| crystal | space group | functional | result |
|---|---|---|---|
| Si4VW | C2/m, monoclinic | r2SCAN meta-GGA | N(EF) with SOC 0.31 per eV per atom; cohesive energy with SOC 5.49 eV per atom |
| Au2Cu5Zn | I4/mmm, tetragonal | r2SCAN meta-GGA | N(EF) with SOC 0.29 per eV per atom |
| Ca3LaIr8 | P3m1 | r2SCAN meta-GGA | N(EF) with SOC 0.73 per eV per atom; cohesive energy with SOC 5.70 eV per atom |
| ScSn2YZn2 | P63/mmc, hexagonal | r2SCAN meta-GGA | N(EF) with SOC 0.16 per eV per atom |
| AlB2Ta5 | I4/mcm, tetragonal | r2SCAN meta-GGA | N(EF) with SOC 0.42 per eV per atom; cohesive energy with SOC 7.23 eV per atom |
| AgAu3In4Sr2 | P-4m2, tetragonal | r2SCAN meta-GGA | N(EF) with SOC 0.45 per eV per atom |
| AuNbRhTa | P4mm, tetragonal | r2SCAN meta-GGA | N(EF) with SOC 0.66 per eV per atom |
| Pd5Pt4 | I4/mmm, tetragonal | r2SCAN meta-GGA | N(EF) with SOC 1.34 per eV per atom |
| Ba4YBi3O12 | Im-3m | r2SCAN meta-GGA | N(EF) with SOC 0.19 per eV per atom |
| MgPt5Te | P4/mmm | r2SCAN meta-GGA | N(EF) with SOC 0.18 per eV per atom |
| Au4BiSr | F-43m, cubic | r2SCAN meta-GGA | N(EF) with SOC 0.48 per eV per atom |
| Ca2GePt2 | C2/c, monoclinic | r2SCAN meta-GGA | N(EF) with SOC 0.46 per eV per atom |
| InSn3Y2 | Cmmm, orthorhombic | r2SCAN meta-GGA | N(EF) with SOC 0.42 per eV per atom |
| Ca2RhCuSn4 | Amm2 | r2SCAN meta-GGA | N(EF) with SOC 0.34 per eV per atom |
| Ag2Cl8PbRh | P-1, triclinic | r2SCAN+rVV10 | N(EF) with SOC 0.42 per eV per atom |
| CoITe2 | P-1, triclinic | r2SCAN+rVV10 | N(EF) with SOC 0.45 per eV per atom |
| CaPd2Sn2 | P4/nmm | r2SCAN meta-GGA | N(EF) with SOC 0.44 per eV per atom |
| GeHfZr | I4/mmm, tetragonal | r2SCAN meta-GGA | N(EF) with SOC 0.62 per eV per atom |
| CuGa3Sn4Sr2 | P-4m2, tetragonal | r2SCAN meta-GGA | N(EF) with SOC 0.27 per eV per atom |
| Ca2IrP2Pd | Pmc21, orthorhombic | r2SCAN meta-GGA | N(EF) with SOC 0.59 per eV per atom |
| Ga3Pt2RuSc3 | P-62m, hexagonal | r2SCAN meta-GGA | N(EF) with SOC 0.50 per eV per atom |
| CuIr5Zr6 | Immm, orthorhombic | r2SCAN meta-GGA | N(EF) with SOC 0.83 per eV per atom; cohesive energy with SOC 6.54 eV per atom |
| TaNiCu2 | Pmmn | r2SCAN meta-GGA | N(EF) with SOC 0.50 per eV per atom; cohesive energy with SOC 5.03 eV per atom |
| BaMn2Sn2 | I4/mmm, tetragonal | r2SCAN meta-GGA | N(EF) with SOC 0.14 per eV per atom |